crystal & system & method & remark & XPS chemical shift of Hf 4f7/2 from the substrate component [eV] \\
\hline
fluorinated (1̄11) surface of monoclinic HfO₂ with 18.3 F atoms per nm² & surface Hf atom (bonded to 4 F and 4 O; 2.2 Å below the adsorbate-free surface's top heavy atom) beside intact adsorbed SiH2(NHtBu)2, surface coverage 0.76 nm⁻² & HSE06 ΔSCF on r2SCAN+rVV10 geometries & its lab check passed, but had no case like this; the surface is metastable, as it has a lower form; a bond of the surface opens; less sure, as electrons probably drifted into a level that the hole pulls down; less sure for a transition metal in a compound & 1.03 \\